According to HISS, Co on the Hf site in monoclinic hafnium dioxide (space group P2$_1$/c, #14) (net spin 3 μB at charge +2 and 2 μB at charge +1, in a metastable form at charge +2) (remark: the same atoms are lower as another defect; the spin is unsure) has a mass-weighted displacement ΔQ between the charge states (+2/+1) of 3.56 amu^½ Å and a largest displacement of an atom between the charge states (+2/+1) of 0.17 Å.